Calculated properties

[r2SCAN+rVV10] α-cristobalite SiO2(101) surface with 4.9 single silanol groups/nm², reaction Ta-O-H* + AlMe3 → Ta-O-AlMe2* + CH4 (next cycle's ligand exchange; following O-H* + TaCl5 → O-TaCl4* + HCl and then O-TaCl4* + H2O → O-TaCl3(OH)* + HCl and then O-TaCl3(OH)* + H2O → O-TaCl2(OH)2* + HCl and then O-TaCl2(OH)2* + H2O → O-TaCl(OH)3* + HCl and then O-TaCl(OH)3* + H2O → O-Ta(OH)4* + HCl; the grafted Ta is bonded to one O and one OH of the surface), slab area 1.63 nm² per cell (remark: not checked against measurements): ΔE_ads of the pre-reaction complex (negative when bound) = -1.57 eV, net energy change from isolated reactants to isolated products = -2.73 eV, reaction energy from separated reactants to separated products at the most favorable site found = -2.86 eV, ΔE (separated reactants → adsorbed products, before desorption) = -2.81 eV, energy cost of releasing the product molecule from the surface into the gas phase = 0.08 eV